Calculated properties

Calculations on the removal of one surface atom as SiF3(g) on H-passivated Si(111) slab, one H per top Si atom, with 2.6 HF per square nanometre adsorbed on it (1.15 nm² slab cell) with HSE06//r2SCAN+rVV10 (remark: not checked against measurements; a rebuilt layer, which a real surface needn't reach; an upper bound) yield a removal energy at the easiest site found, with any ligands taken from the surface of 2.95 eV.

With HSE06 on r2SCAN+rVV10 geometries, we obtain for antipolar orthorhombic (Pbca) ZrO2 with Y on 12.5% of the cation sites and compensating vacancies on 3.12% of the O sites, with the dopants clustered on neighbouring sites (fully relaxed Zr28Y4O62 supercell) (remark: not checked against measurements) a calculated electronic band gap (counting any defect levels) of 5.32 eV.

Calculations on the ligand transfer F* + SiHCl(CH3)2 → Cl* + SiHF(CH3)2, which hands Cl to a top La atom (originally bonded to 9 F) on LaF3 (0001) surface (1.33 nm² slab cell) with ωB97M-V//r2SCAN+rVV10 (remark: not checked against measurements; includes a rearrangement after desorption) yield a desorption energy of the volatile product of -0.24 eV.

Calculations on the Si adatom on Mo/Si-terminated A15 Mo3Si(211) (most stable bulk-truncated termination) with RPBE + transition-state theory with r2SCAN vibrations (remark: the same calculation in r2SCAN missed its lab check on pure metals' adatoms; this ideal face wouldn't be stable in equilibrium) yield a log10 D_defect (cm²/s) at 300 °C, ⊥ [01-1] of -10.0.

Calculations on the gas-phase dissociative electron attachment e⁻ + phenol → C6H5O (SMILES Oc1[c]cccc1) + H⁻ with CCSD(T)//ωB97X-D3(BJ) (remark: not checked against measurements) yield a thermochemical reaction threshold ΔE(0 K) of 4.10 eV.

Calculations on antipolar orthorhombic (Pbca) HfO2 with Co on 6.25% of the cation sites and compensating vacancies on 3.12% of the O sites (stress-free, one quasi-random Hf30Co2O62 cell) with DFT-PBEsol (remark: not checked against measurements) yield a pseudocubic short-axis length of 4.980 Å, a bpc (apc ≤ bpc ≤ cpc) of 5.063 Å and a longest pseudocubic lattice parameter of 5.206 Å.

Calculations on the reaction Si-O + HF → Si-F + H-O of one molecule with one Si-O bond in SiO2 (amorphous) (one representative site, d(Si–O) = 1.63 Å, ∠Si–O–Si = 126°, attacked Si bound to 4 O, leaving O to 2 Si) with PBE0-D3(BJ) on r2SCAN+rVV10 geometries (remark: not checked against measurements; a learned potential made the glass) yield a ΔE(free molecule + empty glass → pre-reaction complex) of -0.34 eV.

Calculations on an In atom (bonded to 5 O at 2.08 to 2.15 Å) in amorphous oxide with a metal composition of In:Ga:Zn = 5:1:6 (melt-quench model no. 1, without defects) with r2SCAN with semicore states (remark: such values missed their lab check, which had only other elements; a learned potential made the glass) yield a quadrupole coupling constant C_Q of ¹¹⁵In of 285 MHz.

With scalar-relativistic PBE0, we obtain for the isolated neutral Si–Ag diatomic system (lowest-lying state found, measured from the free-atom dissociation limit) (remark: not checked against measurements) an energy relative to the separated atoms at R = 1.8 Å of 0.982 eV, an energy relative to the separated atoms at R = 2 Å of -0.944 eV and an energy relative to the separated atoms at R = 2.2 Å of -1.659 eV.

With r2SCAN+rVV10, we obtain for single In atom on freestanding monolayer h-BN with a divacancy (at the saddle point for penetration through the sheet) a vertical distance from the sheet midplane of 0.00 Å, an electrons lost by In according to Bader charge analysis of 1.06 e, an In magnetic moment (Hirshfeld) of 0.21 μB, a spin moment of the whole cell (N↑ − N↓) of 1 μB, a distance of closest approach between In and N atoms of 2.01 Å and a distance of closest approach between In and B atoms of 2.20 Å.

With ωB97M-V//ωB97X-D3(BJ), we obtain for CF(g) + e⁻ → C⁻(g) + F(g) (remark: not checked against measurements) a thermochemical reaction threshold ΔE(0 K) of 4.42 eV.

Calculations on interstitial C in wurtzite AlN [P63mc] (charge 0, spin 1, about Cs symmetry, nucleus: Al with 3 N at 1.86 to 1.87 Å and 1 C at 1.91 Å, 1.91 Å from the atom with the most spin, mean of 2 alike) with PBEsol on HSE06 geometries (remark: the ground state is unsure; the isotropic part lacks core polarization) yield a ²⁷Al Fermi contact coupling A_iso of 77.2 MHz and a ²⁷Al dipolar hyperfine coupling b (A∥ = a_iso + 2b) of 7.82 MHz.

With scalar-relativistic PBE0, we obtain for the isolated neutral Pd–Os diatomic system (lowest electronic state found, classical scattering, repulsive part of the potential, vs. center-of-mass energy) (remark: not checked against measurements) a momentum-transfer cross section at 100 eV of 4.97 Å², a momentum-transfer cross section at 300 eV of 3.35 Å², a momentum-transfer cross section at 1000 eV of 2.01 Å² and a momentum-transfer cross section at 3000 eV of 1.14 Å².

With ωB97M-V//ωB97X-D3(BJ), we obtain for gaseous AsH(SiH3)⁺ (rearranged, cation of: hydrido(silyl)arsenic) a lowest-energy spin multiplicity of 1.

Calculations on the unimolecular decomposition of SbFCl(g) to SbCl(g) and F(g) with ωB97M-V//ωB97X-D3(BJ) (remark: not checked against measurements) yield a dissociation energy at 0 K of 4.35 eV.

With ωB97M-V//ωB97X-D3(BJ), we obtain for gaseous AlCl3(NMe3) (name: trichloro(trimethylamine)aluminium) (remark: not checked against measurements) a vertical ionization potential of 10.75 eV, an adiabatic ionization potential (cation consists of loosely bound fragments) of 9.32 eV and an AEA to a weakly bound anionic complex of fragments of 0.23 eV.

Calculations on the gas-phase reaction Si(CH3)3(N(CH3)2) + cyclo[NHSiH2NHSiH2] → Si(CH3)3(NHSiH2NHSiH2N(CH3)2) (second reactant: a molecular model of a silazane ring of two Si; surface modeled: silicon nitride) with transition-state theory with Eckart tunneling on ωB97M-V//ωB97X-D3(BJ) (remark: not checked against measurements; a structure keeps a stray imaginary mode) yield a log₁₀[k∞(100 °C)/(cm³ molec⁻¹ s⁻¹)] of -24.0, a log₁₀[k∞(200 °C)/(cm³ molec⁻¹ s⁻¹)] of -22.6, a log₁₀[k∞(300 °C)/(cm³ molec⁻¹ s⁻¹)] of -21.6 and a log₁₀[k∞(400 °C)/(cm³ molec⁻¹ s⁻¹)] of -20.9.

With HSE06 ΔSCF on r2SCAN+rVV10 geometries, we obtain for a C atom (in C6H6N; bonded to N and 2 C) of the adsorbed product of the step OH* + aniline → NHPh* + H2O on hydroxyl-covered monoclinic HfO2(-111) with OH densities of 2.3 nm⁻² (terminal) and 2.3 nm⁻² (bridging) (0.76 nm⁻² coverage) (remark: not checked against measurements; the product may have lower forms) a C 1s CLS (ref. C bonded to N and 2 C in gaseous aniline) of -0.87 eV.

Calculations on the aqueous SiH2(OH)-GeH3 + OH⁻ reaction (Si–Ge cleavage, SiGe cluster model) (plus 3 explicit H2O, etchant conc. 1 M, proceeding associatively) with ωB97M-V/SMD//B3LYP-D4 (remark: this method missed its lab check) yield a ΔGRC relative to isolated reactants (T = 25 °C) of -15.6 kJ mol⁻¹, a Gibbs free energy of the first transition state (Si-O bond formation) relative to the separated reactants at 25 °C of 43.5 kJ mol⁻¹, a free-energy difference at 25 °C (first intermediate, an adduct, minus separated reactants) of 3.8 kJ mol⁻¹, a second-intermediate free energy referenced to the free reactants (bond broken, entering group bonded to the centre, 25 °C) of -36.3 kJ mol⁻¹, a TS3 free energy referenced to the free reactants (H transfer, 25 °C) of -17.8 kJ mol⁻¹ and a G(product complex) − G(separated reactants) at 25 °C of -94.9 kJ mol⁻¹.

With r2SCAN-D4/SMD//B3LYP-D4 with no outer waters, we obtain for the aqueous conversion of [Pb(C5H7O2)(H2O)3]⁺ (roughly square pyramidal, singlet, ligand bound by 2 carbonyl O) to [Pb(C5H7O2)]⁺ (bent, singlet, ligand bound by 2 carbonyl O) (balanced by liquid water; ligand, in any protonation state: acetylacetonate) (remark: not checked against measurements) a standard ΔG at 25 °C of 17.5 kJ mol⁻¹.

Calculations on a Si dangling bond (backed by three Si, a model of the Pb1 centre) near the interface of SiO2 on Si(001) under 1.5% biaxial compression (in the silicon, 1.0 Å away from interface 1) with HISS (remark: one site in one model; the same calculation in HSE06 failed its lab check) yield a trap energy ET − EV for the +1/0 transition, referenced to the Si valence band of 0.11 eV.

With RPBE//rev-vdW-DF2, we obtain for the elementary step SiBrI2* + * → SiI2* + Br* on NbSi2(10-12) with Si termination a forward barrier Ea,fwd, referenced to the adsorbed reactant of 0.29 eV.

Calculations on the gas-phase ion-pair formation e⁻ + InCl(NMe2) → In(NMe2)⁺ + Cl⁻ + e⁻ with r2SCAN-D4//ωB97X-D3(BJ) (remark: not checked against measurements) yield a thermochemical reaction threshold ΔE(0 K) of 5.84 eV.

With DFT-r2SCAN, we obtain for a Ga atom (neighbours O at 1.86, 1.89 and 1.89 Å; nearest metal Ga at 2.86 Å; 1.94 Å from the defect) with the most spin in its sphere at an O vacancy holding one H (charge 0; as H on metal; the missing O was bonded to 3 Ga; nearest metals Ga at 1.9 Å, Ga at 1.9 Å, Ga at 2.0 Å, Ga at 3.1 Å and Ga at 3.6 Å) in In-Ga-O in the amorphous phase (In:Ga at. ratio 1:5) (remark: not checked against measurements; a learned potential made the glass; this method's Ga and In couplings were 30 to 70% too small in two measured radicals; the isotropic part lacks core polarization; this form is never the stable one in HSE06) an isotropic ⁶⁹Ga hyperfine interaction A_iso of 3863 MHz, a ⁶⁹Ga principal HFCC (smallest in magnitude) of 3773 MHz, a gallium-69 principal hyperfine parameter A of intermediate magnitude of 3775 MHz and a principal value of A(⁶⁹Ga) with the largest magnitude of 4041 MHz.